{"compound": "F on O's site in a stack of amorphous HfO2 between TiN(001) electrodes", "system": "4.5 Å from the electrode's outer plane at interface 1, in the amorphous HfO2, at a site bonded to 3 Hf, 8.6×10¹³ per cm²", "method": "HSE06 hybrid DFT", "remark": "one site in one model; includes a wider rearrangement of the stack; only its sign was checked against measurements", "shift of the electron barrier (positive if the effective work function rises) [eV]": -0.09}